PBEsol predicts that the (001) face of silicon after addition of 1 oxygen, 1 silicon and 1 hydrogen atoms (structure no. 154264) has an E − E_initial of -0.49 eV.